DFT results

r2SCAN+rVV10 with HSE06 band edges gives barium substituting for potassium in K$_2$GeAs$_2$ (Ibam) (in the growth that favours it most) a formation energy ΔE$_f$ with the Fermi level at the center of the bandgap of 0.59 eV.
r2SCAN with HSE06 band edges gives carbon substituting for oxygen in erbium orthophosphate (ErPO$_4$) (I4$_1$/amd) (remark: further charges may be stable) a FWHM at 300 K of the luminescence from hole capture by a centre of charge -1 of 0.73 eV.